Simulation summary

Calculations on Fe2 cluster on H-terminated Si(111) (one H per top Si atom) (energetically lowest form found, including reactive binding to the surface) with r²SCAN+rVV10 (remark: an atom lies within the surface; the lowest form lies wholly beneath the top layer; it reacts with the surface, and a lower structure may well be missing) yield a r_min(Fe-Fe) within the cluster of 2.57 Å, a minimum distance to surface Si atoms of 2.33 Å, a net spin magnetisation of the cluster by Hirshfeld partitioning of 0.0 Bohr magnetons and an adhesion energy relative to the free cluster frozen in its supported geometry (positive = bound) of 4.97 eV.
Calculations on Fe6 cluster on Rh(111) (lowest-energy 3D or upright configuration) with GGA-PBEsol yield a r_min(Fe-Fe) within the cluster of 2.30 Å, a minimum distance to surface Rh atoms of 2.36 Å, a Σq_Bader over the cluster atoms of 1.53 e, a net spin magnetisation of the cluster by Hirshfeld partitioning of 18.6 Bohr magnetons and an adhesion energy relative to the free cluster frozen in its supported geometry (positive = bound) of 14.54 eV.